First-principles data

| formula | system | theory | remark | initial-state O 1s binding energy relative to the average for oxygen in the defect-free film [eV] | defect-induced initial-state shift in the O 1s binding energy of the same atom [eV] |
|---|---|---|---|---|---|
| amorphous InGaZnO4 of low density (4.75 g/cm³) | O atom (bonded to 2 In and 1 Zn; 3.05 Å from the defect) at interstitial H (charge +1; as a hydroxyl; nearest metals Zn at 2.3 Å, Zn at 2.4 Å, In at 2.6 Å, Zn at 2.7 Å and Ga at 2.9 Å) | r2SCAN | not checked against measurements; a learned potential made the glass; without the cell's charged background, about 0.2 eV higher per unit of positive charge; with the core hole its sign may differ | -0.15 | 0.22 |